DFT results

Task: estimate the DFT-LDA result for C40 tantalum digermanide (at 10 GPa).
Answer: density of electronic states g(E) within roughly 0.2 eV on either side of the Fermi level 0.361 states/eV per atom